Calculated properties

| compound | system | functional | remark | result |
|---|---|---|---|---|
| bare Cu(111) | surface Cu atom (bonded to 9 Cu, and to O of the adsorbate; 0.1 Å above the adsorbate-free surface's top heavy atom) beside intact adsorbed Co(CO)3(NO), coverage 1.14 per nm² | PBEsol ΔSCF on r2SCAN+rVV10 geometries | its lab check passed, but had no case like this | Cu 2p3/2 binding energy (referenced to the Fermi level, calibrated to one measured line) 932.55 eV; Cu 2p3/2 chemical shift referenced to the substrate's own Cu 2p3/2 line -0.26 eV |
| bare Cu2O(111) | surface Cu atom (bonded to H and O, and to Si of the adsorbate; 0.7 Å below the adsorbate-free surface's top heavy atom) beside reacted trisilylamine (split into H8NSi3 (on Cu and O) and H (on Cu)), coverage 0.81 per nm² | r2SCAN ΔSCF on r2SCAN+rVV10 geometries | its lab check passed, but had no case like this; another termination may be more stable; the surface is metastable, as it has a lower form; its calibration, in a metal, may not carry over; other products may be lower; less sure for a transition metal in a compound | binding energy Eb of the copper 2p3/2 level with respect to the vacuum level of the surface without adsorbates (calibrated to one measured line) 938.02 eV |